Simulation summary

Calculations on an O atom (bonded to 2 Ga and 1 Zn; 3.03 Å from the defect) at interstitial H (charge -1; as H on metal; nearest metals Zn at 1.6 Å, Zn at 1.6 Å, Ga at 2.7 Å, Ga at 3.0 Å and Ga at 3.4 Å) in amorphous Ga-Zn oxide (Ga:Zn = 1:1) with HSE06 on r²SCAN geometries (remark: such values missed their lab check; a learned potential made the glass; usually not the lowest form at this charge; includes a lasting rearrangement of the glass) yield a quadrupole coupling C_Q of ¹⁷O of 5.31 MHz.
With LAK on r²SCAN geometries, we obtain for an O atom (bonded to 2 Ga and 2 Zn; to 2 Ga and 1 Zn without the defect; 3.83 Å from the defect) at an O vacancy with one H 2.2 Å away (charge -1; as H on metal; the missing O was bonded to 2 Ga and 1 Zn; the metals nearest to the vacant site are Ga at 1.6 Å, Zn at 1.7 Å, Ga at 2.7 Å, Zn at 3.1 Å and Zn at 3.2 Å) in amorphous 1:1:2 indium-gallium-zinc oxide (remark: such values missed their lab check; a learned potential made the glass; metals trap two of the electrons, and in HSE06 such forms are almost never as stable as charge +1; includes a lasting rearrangement of the glass) a quadrupole coupling C_Q of ¹⁷O of -2.56 MHz.
With LAK on r²SCAN geometries, we obtain for an O atom (bonded to 4 Zn; 3.46 Å from the defect) at interstitial H (charge -1; as H on metal; nearest metals Zn at 1.6 Å, In at 1.9 Å, Zn at 2.4 Å, Zn at 3.1 Å and Zn at 3.4 Å) in amorphous In-Zn oxide (In:Zn = 1:3) (remark: such values missed their lab check; a learned potential made the glass; usually not the lowest form at this charge) a quadrupole coupling C_Q of ¹⁷O of 1.41 MHz.
Calculations on an O atom (bonded to 2 In and 1 Ga; 3.23 Å from the defect) at an O vacancy holding two H (charge 0; as two H on metals; the missing O was bonded to 2 Ga and 1 Zn; nearest metals Ga at 1.6 Å, Ga at 2.1 Å, Zn at 2.1 Å, Ga at 3.2 Å and In at 3.5 Å) in amorphous 10:1:1 indium-gallium-zinc oxide with LAK on r²SCAN geometries (remark: such values missed their lab check; a learned potential made the glass; includes a lasting rearrangement of the glass) yield a quadrupole coupling C_Q of ¹⁷O of 4.57 MHz.
Calculations on an O atom (bonded to 2 In and 2 Zn at 1.96 to 2.23 Å) in non-crystalline In-Zn oxide of metal composition In:Zn = 1:1 (melt-quench model no. 6, without defects) with HSE06 on r²SCAN geometries (remark: such values missed their lab check; a learned potential made the glass; the sign means little, as η is near 1) yield a quadrupole coupling C_Q of ¹⁷O of 1.81 MHz.
Calculations on an O atom (bonded to 2 In and 2 Ga; 2.39 Å from the defect) at interstitial H (charge -1; as H on metal; nearest metals In at 1.8 Å, In at 1.9 Å, Zn at 3.0 Å, In at 3.2 Å and Ga at 3.2 Å) in amorphous 3:2:1 indium-gallium-zinc oxide with LAK on r²SCAN geometries (remark: such values missed their lab check; a learned potential made the glass; usually not the lowest form at this charge; includes a lasting rearrangement of the glass) yield a quadrupole coupling C_Q of ¹⁷O of -2.37 MHz.
With HSE06 on r²SCAN geometries, we obtain for an O atom (bonded to 3 Ga; 2.21 Å from the defect) at an O vacancy with two H 3.9 and 4.1 Å away (charge 0; as two H on metals; the missing O was bonded to 3 Ga; the metals nearest to the vacant site are Ga at 2.1 Å, Ga at 2.1 Å, Ga at 2.8 Å, Ga at 2.9 Å and Ga at 2.9 Å) in non-crystalline In-Ga oxide of metal composition In:Ga = 1:5 (remark: such values missed their lab check; a learned potential made the glass; includes a lasting rearrangement of the glass) a quadrupole coupling C_Q of ¹⁷O of -3.95 MHz.
Calculations on an O atom (bonded to 3 Ga; 3.95 Å from the defect) at an O vacancy holding two H (charge +2; as one H on metal and a hydroxyl; the missing O was bonded to 2 Ga and 1 Zn; nearest metals Zn at 1.7 Å, Ga at 1.8 Å, Ga at 3.1 Å, Ga at 3.3 Å and Ga at 3.3 Å) in non-crystalline Ga-Zn oxide of metal composition Ga:Zn = 2:1 with LAK on r²SCAN geometries (remark: such values missed their lab check; a learned potential made the glass; includes a lasting rearrangement of the glass) yield a quadrupole coupling C_Q of ¹⁷O of 4.91 MHz.
Calculations on an O atom (bonded to 3 Ga; 3.88 Å from the defect) at an O vacancy holding two H (charge +2; as one H on metal and a hydroxyl; the missing O was bonded to 2 In, 1 Ga and 1 Zn; nearest metals Zn at 2.0 Å, In at 2.2 Å, In at 2.3 Å, Ga at 2.5 Å and In at 3.4 Å) in amorphous 1:2:1 indium-gallium-zinc oxide with LAK on r²SCAN geometries (remark: such values missed their lab check; a learned potential made the glass) yield a quadrupole coupling C_Q of ¹⁷O of 3.92 MHz.
With HSE06 on r²SCAN geometries, we obtain for an O atom (bonded to 1 In, 1 Ga and 2 Zn; to 1 Ga and 3 Zn without the defect; 2.77 Å from the defect) at interstitial H (charge -1; as H on metal; nearest metals Zn at 1.6 Å, Zn at 1.7 Å, Ga at 3.0 Å, Ga at 3.1 Å and Zn at 3.6 Å) in amorphous 1:1:4 indium-gallium-zinc oxide (remark: such values missed their lab check; a learned potential made the glass; usually not the lowest form at this charge) a quadrupole coupling C_Q of ¹⁷O of -3.34 MHz.
With LAK on r²SCAN geometries, we obtain for an O atom (bonded to 1 Ga and 3 Zn; 3.35 Å from the defect) at an O vacancy (charge +2; the missing O was bonded to 1 In and 3 Zn; nearest metals Zn at 2.0 Å, Zn at 2.0 Å, In at 2.4 Å, Zn at 2.5 Å and Zn at 2.9 Å) in amorphous In-Ga-Zn oxide (In:Ga:Zn = 1:3:6) (remark: such values missed their lab check; a learned potential made the glass) a quadrupole coupling C_Q of ¹⁷O of 1.06 MHz.
Calculations on an O atom (bonded to 2 In and 2 Zn; 3.60 Å from the defect) at an O vacancy (charge +2; the missing O was bonded to 3 In and 1 Zn; nearest metals Zn at 2.1 Å, In at 2.2 Å, In at 2.4 Å, In at 2.6 Å and In at 3.5 Å) in amorphous In-Ga-Zn oxide (In:Ga:Zn = 2:1:3) with r²SCAN (remark: such values missed their lab check; a learned potential made the glass; includes a lasting rearrangement of the glass; the sign means little, as η is near 1) yield a quadrupole coupling C_Q of ¹⁷O of -2.67 MHz and a field-gradient asymmetry η of 0.94.